SevenNet-0+D3(BJ) (machine-learned potential) predicts that In2GaAlN4 [R3m] has a formation energy per atom of -0.45 eV atom⁻¹. When Ni3Fe (phase not stated) is measured, the ordered moment is 2.97 μB (for Fe, ordered alloy, order about 0.9 assumed, neutron diffraction). GGA-PBE gives monoclinic intermetallic Ni<sub>3</sub>Fe [C2/m] a near-Fermi-level density of states (DOS, window half-width ≈ 0.2 eV) of 1.222 states/eV per atom, a mean Fermi velocity ⟨v<sub>F</sub>⟩ of 2.509 10⁵ m/s, a spin polarization P close to the Fermi level of -73.47 % and a maximum local spin moment of 2.722 μ_B. PBE+D3(BJ) predicts that orthorhombic ordered AlSb<sub>0.25</sub>As<sub>0.75</sub> [Pmm2] (remark: doubtful) has a m<sub>h</sub>* (harmonic average over directions) of 0.359 m₀. PET-MAD-S 1.6 (machine-learned potential) predicts that gamma-Ca2SiO4 [Pnma] (+2.4% biaxial strain in the (010) plane) has a strain energy per atom of 7.688 meV/atom and an average in-plane normal stress (+ tensile, − compressive) of 3.688 GPa. PET-MAD-S 1.6 (machine-learned potential) predicts that tetragonal intermetallic Ti<sub>2</sub>TaNbRu<sub>4</sub> [P4/mmm] (biaxial ε<sub>∥</sub> = +2.4%, (001) plane) has a mean atomic volume of 15.7 Å³/atom. SCAN predicts that WMo2Pt6 [C2/m] (-1.6% uniaxial strain along [001]) has a near-Fermi-level density of states (DOS, window half-width ≈ 0.2 eV) of 0.520 states/eV per atom. In the lab, unstrained ScN (Fm-3m) shows a band gap of 0.9 eV. HSE06 hybrid DFT predicts that rocksalt ScN [Fm-3m] (+3% axial strain in the [001] direction) (remark: doubtful: the step to a band edge, which was taken from another method's bands, may not hold here) has a computed electronic band gap of 0.94 eV. r2SCAN meta-GGA gives In2GaAl3P6 [P-4m2] (-1% biaxial strain in the (110) plane) a mean atomic volume of 21.9 Å³/atom. GGA-PBEsol predicts that monoclinic intermetallic MnFe<sub>5</sub> [P2/m] (biaxial ε<sub>∥</sub> = -0.5%, (010) plane) has a magnetization M of 1.86 μ_B/atom. PBE+D3(BJ) gives Hg3S2Se [C2] a S-wave velocity of the polycrystalline material of 1.299 km s⁻¹ and a θ<sub>D</sub> from the mean sound velocity of 147.9 K. TPSS predicts that orthorhombic lead hafnium titanium oxide (Pb<sub>3</sub>HfTi<sub>2</sub>O<sub>9</sub>) [Cmmm] (2 GPa) has a computed smallest direct gap of 2.123 eV. MACE-MPA-0 (machine-learned potential) predicts that monoclinic AlScGaInO<sub>6</sub> [Cm] (biaxial ε<sub>∥</sub> = +1.5%, (001) plane) has a strain energy per atom of 4.758 meV/atom and an average in-plane normal stress (+ tensile, − compressive) of 4.074 GPa.